DFT results

Task: estimate the r2SCAN with the RPA's correction result for tetragonal GaPt5Ti (P4/mmm).
Answer: RPA-corrected average energy of a set of vacancies 1.84 eV

Q: What does r2SCAN with the RPA's correction give for SrPt3Al2 (P6/mmm)?
A: The RPA-corrected average energy of a set of vacancies is 1.61 eV.

Q: What does r2SCAN with the RPA's correction give for Al (aluminum)?
A: The RPA-corrected average energy of a set of vacancies is 0.62 eV.

Task: estimate the r2SCAN with the RPA's correction result for tetragonal CuInPd2 (I4/mmm).
Answer: RPA-corrected average energy of a set of vacancies 1.37 eV

Q: What does r2SCAN with the RPA's correction give for YFeSi3 (I4mm)?
A: The RPA-corrected average energy of a set of vacancies is 1.66 eV.

Task: estimate the r2SCAN with the RPA's correction result for tetragonal Nb2Si2Ta (P4/mbm).
Answer: RPA-corrected average energy of a set of vacancies 1.51 eV

Task: estimate the r2SCAN with the RPA's correction result for CsCl-type RhSc.
Answer: RPA-corrected average energy of a set of vacancies 2.11 eV

Task: estimate the r2SCAN with the RPA's correction result for orthorhombic AlLaNi4 (Cmmm).
Answer: RPA-corrected average energy of a set of vacancies 1.47 eV

Q: What does r2SCAN with the RPA's correction give for TiAl3-type Ga3Hf?
A: The RPA-corrected average energy of a set of vacancies is 1.63 eV.

Task: estimate the r2SCAN with the RPA's correction result for cubic CoV (Pm-3m).
Answer: RPA-corrected average energy of a set of vacancies 2.24 eV

Q: What does r2SCAN with the RPA's correction give for orthorhombic Al2Mn (Immm)?
A: The RPA-corrected average energy of a set of vacancies is 1.73 eV.

Q: What does r2SCAN with the RPA's correction give for LiPd3 (Pm-3m)?
A: The RPA-corrected average energy of a set of vacancies is 1.45 eV.

Q: What does r2SCAN with the RPA's correction give for L12 Fe3Ga (Pm-3m)?
A: The RPA-corrected average energy of a set of vacancies is 1.94 eV.

Q: What does r2SCAN with the RPA's correction give for AuHg (Pm-3m)?
A: The RPA-corrected average energy of a set of vacancies is 0.07 eV.